Simulation summary

As dangling bond (backed by one As, one Ga and one In) with O in place of the As near the interface of Al2O3 on As-terminated In0.5Ga0.5As(001), interface 2: In0.5Ga0.5As(001)/Al2O3, lower In0.5Ga0.5As face, As termination, 1.3 Å into In0.5Ga0.5As; HSE06 (remark: one site in one model; one charge is only metastable; the defect moves or rebonds away from this site; this method missed its lab check); (+2/0) charge transition level above the VBM of In0.5Ga0.5As: -0.60 eV; (-1/-2) charge transition level above the VBM of In0.5Ga0.5As: 0.57 eV